[HSE06] delafossite copper indium oxide (R-3m), +3.38% shear strain between [0001] and [11-20]: average distance from each atom to its closest neighbor = 1.924 Å, shortest O–neighbor distance in the first coordination shell = 1.839 Å, maximum first-shell O–neighbour separation r_max = 1.839 Å
[r²SCAN] Sc₄RhCu₂In (R-3m), +3% shear strain between [0001] and [1-100]: average distance from each atom to its closest neighbor = 2.767 Å, shortest Cu–neighbor distance in the first coordination shell = 2.779 Å, maximum first-shell Cu–neighbour separation r_max = 3.443 Å
[PBEsol] CoCu₃ (Cmcm), spins up-up-down-down: average distance from each atom to its closest neighbor = 2.438 Å
[HSE06] Sr3SnTe4 (Pmm2), +2% uniaxial strain along [001], other dimensions held: average distance from each atom to its closest neighbor = 3.248 Å, shortest Sn–neighbor distance in the first coordination shell = 3.064 Å, maximum first-shell Sn–neighbour separation r_max = 3.670 Å